Computed values

Zr₄Al₂CN [P3̄m1], neutral native Al interstitial, supercell size: 32 atoms by DFT-PBE → electronic density of states near the Fermi level (within about 0.4 eV) 0.369 states/eV per atom